Task: estimate the r2SCAN+U result for InAl2TiO6 (indium aluminum titanium oxide) (space group R-3, #148).
Answer: calculated least direct gap 3.44 eV

Task: estimate the r²SCAN result for the Zr-Fe-Rh compound Zr2FeRh (space group Fm-3m, #225).
Answer: bulk modulus 149 GPa

Task: estimate the r²SCAN result for the (310) surface of ZnNiCr4Te8 (space group F-43m).
Answer: surface energy 0.57 J/m2

Q: What does r²SCAN give for the Fe-Ir compound FeIr3 (space group I4/mmm, #139)?
A: The formation energy is -0.10 eV/atom.

Q: What does r2SCAN+DMFT at 600 K give for CsTl2Fe3O6 (space group P21) (double counting: following, kelvin: 600)?
A: The magnetic ions' share of the states at the poorer edge of the gap by DMFT, taken as 0 if there is no gap or a wide band sets it is 1 %.

Task: estimate the r²SCAN result for Sr5C2Te (space group Cm, #8).
Answer: volume 38.2 Å³/atom

Q: What does r2SCAN+U+rVV10 give for BiCo2GaO5 (bismuth cobalt gallium oxide) (space group P2_1/c, #14)?
A: The density is 6.72 g/cm³ and the energy above competing phases is 45 meV/atom.

Q: What does r²SCAN give for In5Si2 (indium silicide) (space group P-3m1, #164)?
A: The formation energy is 0.01 eV/atom.